Simulation summary

compound & space group & system & method & remark & net spin moment of the cell [μB] & largest spin moment on one atom [μB] \\
\hline
In4AlPAs4 & Cm & neutral vacancy on the indium sublattice (site 3 of 4), cell size N_atoms = 30 & r²SCAN & doubtful: the moment doesn't fit the electron count, so bands are partly filled on this k-mesh & 1.667 & 0.212 \\
HfZrSi2O8 & I-4m2 & neutral vacancy on the silicon sublattice (site 2 of 2), cell size N_atoms = 36 & r2SCAN+rVV10 & - & 3.999 & 0.757 \\
MoSeTe & P-6m2 & substitutional bismuth impurity at the molybdenum site (next to 6 Se), 1 in every 8 substituted & LDA & doubtful & 0.000 & 0.000 \\
aluminum chloride oxide & Pmmn & substitutional phosphorus impurity at the oxygen site, 1 in every 8 substituted & r2SCAN+D3(BJ) & - & 1 & 0.320 \\
SiGe & P3m1 & neutral Ge vacancy, 36-atom cell & PBE & doubtful & 0.500 & 0.100 \\
In5Ga3Se5S3 & P1 & neutral Ga vacancy (site 1 of 3), 32-atom cell & MS2 & doubtful: the moment doesn't fit the electron count, so bands are partly filled on this k-mesh & 0.556 & 0.041 \\
ZnSiO3 & Imm2 & N substituting for O (site 4 of 4), 16.7% N & LDA & - & 1 & 0.455 \\
willemite-II Si3N4 & I-43d & Al substituting for Si, 1 in 24 & PBE & - & 0.992 & 0.064 \\
Al3BiAsSb & P3m1 & substitutional lead impurity at the aluminum site (next to 1 As and 3 Sb), 1 in every 12 substituted & TPSS & doubtful: the moment doesn't fit the electron count, so bands are partly filled on this k-mesh & 0.556 & 0.061 \\
W3MoSe8 & Pmm2 & substitutional chlorine impurity at the selenium site (site 3 of 4), 1 in every 16 substituted & PBE & doubtful & 0.000 & 0.000 \\
WMoO6 & P4mm & neutral vacancy on the oxygen sublattice (next to 1 Mo), cell size N_atoms = 32 & WC & doubtful & 0.457 & 0.135 \\
MgCd2Zn3O6 & P3m1 & neutral vacancy on the zinc sublattice (site 3 of 3), cell size N_atoms = 36 & HSEsol & doubtful & 0.500 & 0.350 \\
hafnium zirconate & P-4m2 & substitutional nitrogen impurity at the oxygen site (next to 2 Hf), 1 in every 16 substituted & optB88-vdW & - & 1 & 0.549 \\
Tl2SiF6 & Fm-3m & neutral Tl vacancy, 36-atom cell & PBEsol & - & 1 & 0.343 \\
Mg2ZnO3 & Immm & neutral Zn vacancy, under +1.5% of biaxial strain in the (001) plane ({110} on the underlying cubic axes), 30-atom cell & PBE & - & 1.99 & 0.159 \\
magnesium monosulfide & P6_3mc & neutral magnesium self-interstitial, cell size N_atoms = 64 & r2SCAN+D3(BJ)-ATM & - & 0.000 & 0.000 \\